First-principles data

monoclinic cobalt monogermanide by rVV10 => D(E) averaged from about 0.2 eV below to about 0.2 eV above E_F 0.590 states/eV per atom
CrMn2Ir3 (Amm2, No. 38) by GGA-PBEsol => D(E) averaged from about 0.2 eV below to about 0.2 eV above E_F 0.829 states/eV per atom
Hf7AlN2 (Fm-3m, No. 225), on the lattice of Ti7AlN2 by HSE => D(E) averaged from about 0.2 eV below to about 0.2 eV above E_F 0.555 states/eV per atom, Voigt–Reuss–Hill shear modulus 140.4 GPa, aggregate Young's modulus Y (VRH) 373.3 GPa, elastic tensor component C11 602.0 GPa, elastic tensor component C12 244.3 GPa, elastic tensor component C44 119.4 GPa
GdYP2 (R-3m, No. 166), +1.2% biaxial strain in the (0001) plane by GGA-PBEsol => D(E) averaged from about 0.2 eV below to about 0.2 eV above E_F 0.114 states/eV per atom, spin polarisation near the Fermi level 18.07 %, largest local magnetic moment (spin contribution) 6.792 μ_B, strain-induced change in total energy 2.982 meV/atom, ⟨σ_∥⟩ (tension positive) 1.850 GPa
NiAgCu2 (P2/m, No. 10), +2% biaxial strain in the (100) plane, other dimensions held by HSE12s => D(E) averaged from about 0.2 eV below to about 0.2 eV above E_F 0.278 states/eV per atom, mean magnitude of the group velocity on the Fermi surface 9.297 10⁵ m/s
Hf4WMn5 (P4/mmm) by rev-vdW-DF2 => D(E) averaged from about 0.2 eV below to about 0.2 eV above E_F 1.002 states/eV per atom, largest local magnetic moment (spin contribution) 0.042 μ_B
Li3Ag2Cu (Amm2, No. 38) by GGA-PBEsol => D(E) averaged from about 0.2 eV below to about 0.2 eV above E_F 0.316 states/eV per atom
TiPdGe (P-62m, No. 189), +2% uniaxial strain along [1-100] by HSE => D(E) averaged from about 0.2 eV below to about 0.2 eV above E_F 0.198 states/eV per atom, strain-induced change in total energy 3.146 meV/atom, uniaxial normal stress (compression negative) 3.199 GPa
Cu6MgGe (P4/mmm, No. 123) by HISS (remark: doubtful: it relaxed to a cell whose proportions differ from the given one's by over 8%) => D(E) averaged from about 0.2 eV below to about 0.2 eV above E_F 0.213 states/eV per atom
RhNiZnGa (F-43m) by SCAN => D(E) averaged from about 0.2 eV below to about 0.2 eV above E_F 0.469 states/eV per atom, mean magnitude of the group velocity on the Fermi surface 4.719 10⁵ m/s
Fe3Co4Si (I4/mmm, No. 139) by GGA-PBEsol => D(E) averaged from about 0.2 eV below to about 0.2 eV above E_F 0.772 states/eV per atom, spin polarisation near the Fermi level -47.93 %, Voigt–Reuss–Hill shear modulus 92.39 GPa, aggregate Young's modulus Y (VRH) 242.9 GPa, elastic tensor component C11 369.0 GPa, elastic tensor component C12 71.81 GPa
AlB2-type NbB2 (P6/mmm), +1.2% biaxial strain in the (10-10) plane by r²SCAN => D(E) averaged from about 0.2 eV below to about 0.2 eV above E_F 0.350 states/eV per atom, mean magnitude of the group velocity on the Fermi surface 8.204 10⁵ m/s, strain-induced change in total energy 5.065 meV/atom, ⟨σ_∥⟩ (tension positive) 7.346 GPa
ZrAu4 (I4/m, No. 87), +2% biaxial strain in the (001) plane by r²SCAN => D(E) averaged from about 0.2 eV below to about 0.2 eV above E_F 0.335 states/eV per atom, strain-induced change in total energy 3.971 meV/atom, ⟨σ_∥⟩ (tension positive) 1.518 GPa
L12-ordered Fe3Pt by r²SCAN (remark: doubtful: this method may have relaxed the cell to another structure than the given one) => D(E) averaged from about 0.2 eV below to about 0.2 eV above E_F 0.710 states/eV per atom, mean magnitude of the group velocity on the Fermi surface 3.430 10⁵ m/s, spin polarisation near the Fermi level -69.49 %, elastic tensor component C11 178.2 GPa, elastic tensor component C12 244.6 GPa, elastic tensor component C13 155.9 GPa
PtAg3 (Pm-3m), at 8 GPa by TPSS (remark: doubtful: the k-mesh, or the interpolation on it, may be too coarse) => D(E) averaged from about 0.2 eV below to about 0.2 eV above E_F 0.295 states/eV per atom, mean magnitude of the group velocity on the Fermi surface 8.295 10⁵ m/s
PtPdGe2 (Pmn21, No. 31), -0.75% biaxial strain in the (001) plane by HSE => D(E) averaged from about 0.2 eV below to about 0.2 eV above E_F 0.238 states/eV per atom, strain-induced change in total energy 1.285 meV/atom, ⟨σ_∥⟩ (tension positive) -1.696 GPa
Zr2Sn (P4/nmm), on the lattice of Zr2Ge by LDA => D(E) averaged from about 0.2 eV below to about 0.2 eV above E_F 0.619 states/eV per atom
ZrScAg8 (C2/m, No. 12) by LDA => D(E) averaged from about 0.2 eV below to about 0.2 eV above E_F 0.499 states/eV per atom
ordered Mo0.5W0.5Ge2 (F222, No. 22) by GGA-PBEsol => D(E) averaged from about 0.2 eV below to about 0.2 eV above E_F 0.440 states/eV per atom
TiW2CrN2 (P4mm, No. 99) by OFR2 => D(E) averaged from about 0.2 eV below to about 0.2 eV above E_F 0.339 states/eV per atom
V6WFe (Amm2, No. 38), +1% biaxial strain in the (001) plane by HSE => D(E) averaged from about 0.2 eV below to about 0.2 eV above E_F 0.722 states/eV per atom, strain-induced change in total energy 2.426 meV/atom, ⟨σ_∥⟩ (tension positive) 2.827 GPa
β-Cr2N (P-31m), +3% uniaxial strain along [1-100], other dimensions held by GGA-PBEsol => D(E) averaged from about 0.2 eV below to about 0.2 eV above E_F 1.040 states/eV per atom, strain-induced change in total energy 12.11 meV/atom, uniaxial normal stress (compression negative) 14.06 GPa
CrMo3 (Fm-3m, No. 225), at 5 GPa by GGA-PBEsol => D(E) averaged from about 0.2 eV below to about 0.2 eV above E_F 0.603 states/eV per atom, Voigt–Reuss–Hill shear modulus 131.3 GPa, aggregate Young's modulus Y (VRH) 343.3 GPa, elastic tensor component C11 526.6 GPa, elastic tensor component C12 181.1 GPa, elastic tensor component C44 109.2 GPa
Re2IrNi3Ga2 (P-4m2, No. 115) by r²SCAN => D(E) averaged from about 0.2 eV below to about 0.2 eV above E_F 0.912 states/eV per atom